Formula  Symmetry  Method  E_f [eV/atom]
C30H20OS  P-1  rVV10  -0.08
CoFe3  R-3m  DFT-PBEsol  0.00